Calculated properties

Formula, Symmetry, Theory, Remark, Formation energy [eV per atom]
VTe5, Cmcm, SevenNet-l3i5 (machine-learned potential), doubtful: it includes the strain energy of another functional's geometry, -0.17
VTi3S4Te4, P3m1, TPSS, doubtful: it includes the strain energy of another functional's geometry, -0.93
V6RhPd, Pm-3, MACE-MPA-0 (machine-learned potential), -, -0.23
Ag2CuSbS4, I-42m, LAK, doubtful: it includes the strain energy of another functional's geometry, -0.31
TaZrC2, C2/m, r²SCAN, -, -0.92
La4ZnNi3O10, P-1, HSE06, -, -2.49
TiMnIrSn, F-43m, PBEsol, -, -0.44
HfPdPtAl, F-43m, HSE06, -, -1.10
SrBi2TiO6, R3, PBEsol, -, -2.18
Zr2YSe4, P2/m, PBEsol, -, -1.52
Cs2UBr6, Fm-3m, HSE06, -, -1.87
SrLaAlO4, I4mm, TPSS, -, -3.26